The (101) surface of CaZr4Zn5 in P4/mmm (13.2 Å film) was studied in GAM (remark: doubtful: it includes the strain energy of another functional's geometry), where its surface energy equals 1.82 J/m2. The (11-20) surface of RhNiCu2 in R-3m (5.1 Å film) was studied in hybrid DFT (HSE06) (remark: doubtful: it includes the strain energy of another functional's geometry), where its surface energy equals 1.79 J/m2. Within DFT-PBEsol, a Ca₄PdAg(101) slab in P4/mcc (9.5 Å thick film) is found to have a surface energy of 0.60 J/m2. The (110) surface of ScHfCu in I4mm (4.4 Å film) was studied in hybrid DFT (HSE06) (remark: doubtful: it includes the strain energy of another functional's geometry), where its surface energy equals 1.40 J/m2. The (11-20) surface of BaNbRhO6 in P312 (10.5 Å film) was studied in DFT (r2SCAN), where its surface energy equals 0.53 J/m2. Within DFT-PBEsol, a TiMoAlC(112̄0) slab in P6₃mc (4.5 Å thick film) is found to have a surface energy of 2.80 J/m2. Within r²SCAN+SOC, an YTe₂(100) slab in P4/nmm (6.6 Å thick film) (remark: doubtful: it includes the strain energy of another functional's geometry) is found to have a surface energy of 0.60 J/m2. The (101) surface of Rb2TeCl6 in I4/m (17.7 Å film) was studied in hybrid DFT (HSE06), where its surface energy equals 0.05 J/m2. Within DFT (r2SCAN), the (110) surface of Ca8Ga2Si in C2/m (9.9 Å film) is found to have a surface energy of 0.73 J/m2. a Mg₅Zn(101̄0) slab in R32 (4.6 Å thick film) was studied in hybrid DFT (HSE06) (remark: doubtful: it includes the strain energy of another functional's geometry), where its surface energy equals 0.80 J/m2. Within DFT-PBEsol, the (110) surface of VWMoRu in F-43m (4.3 Å film) is found to have a surface energy of 2.87 J/m2. Within DFT-PBEsol, the (001) surface of Ag2In in Cmcm (9.6 Å film) is found to have a surface energy of 0.73 J/m2. a Cd₅OS₄(100) slab in I4̄m2 (8.1 Å thick film) was studied in hybrid DFT (HSE06) (remark: doubtful: the cells may differ in a second way, such as a distortion that only some of them made, so their differences needn't come from the stated change), where its surface energy equals 0.41 J/m2. Within hybrid DFT (HSE06), a ScAsSe(001) slab in Pnma (9.0 Å thick film) is found to have a surface energy of 0.64 J/m2. a monoclinic Na₃ScF₆(001) slab (8.1 Å thick film) was studied in HISS (remark: doubtful: it includes the strain energy of another functional's geometry), where its surface energy equals 0.40 J/m2. Within r²SCAN+D4, an Al(001) slab in P4₁32 (5.2 Å thick film) is found to have a surface energy of 1.08 J/m2. When Al (Fm-3m) is measured, the mean surface energy is 1.08 J/m² (polycrystal). Within PET-OMAD-S (machine-learned potential), the (010) surface of TaSn2 in Fddd (4.9 Å film) is found to have a surface energy of 1.28 J/m2. Within hybrid DFT (HSE06), an Au₂GaSn₂(110) slab in Cmc2₁ (8.1 Å thick film) (remark: doubtful: it includes the strain energy of another functional's geometry) is found to have a surface energy of 0.56 J/m2. Within DFT-PBEsol, a Sc₂Te₃(010) slab in C2/m (12.2 Å thick film) is found to have a surface energy of 0.40 J/m2. a rock salt SrS(001) slab in Fm3̄m (9.0 Å thick film) was studied in DFT (LDA) (remark: doubtful: it includes the strain energy of another functional's geometry), where its surface energy equals 0.53 J/m2. Within hybrid DFT (HSE06), an Ag₄ZnIn₂(100) slab in C2/m (11.6 Å thick film) (remark: doubtful: it includes the strain energy of another functional's geometry) is found to have a surface energy of 0.70 J/m2. Within MS-B86bl, a Mg₇InSn₂(100) slab in I4/mmm (4.8 Å thick film) (remark: doubtful: it includes the strain energy of another functional's geometry) is found to have a surface energy of 0.60 J/m2. a Ru₃B(110) slab in Cmcm (8.0 Å thick film) was studied in PET-OMAD-S (machine-learned potential), where its surface energy equals 3.52 J/m2. Within DFT (r2SCAN), an YScGa(100) slab in P4/nmm (6.4 Å thick film) is found to have a surface energy of 1.28 J/m2.